a-In–Ga–Zn–O with cation ratio In:Ga:Zn = 1:3:2, Zn atom (bonded to 4 O at 1.89 to 2.06 Å), defect-free, melt-quenched sample 2 by r2SCAN (remark: such values missed their lab check; a learned potential made the glass) => zinc-67 quadrupolar coupling C_Q -19.7 MHz, quadrupolar asymmetry parameter ηQ 0.15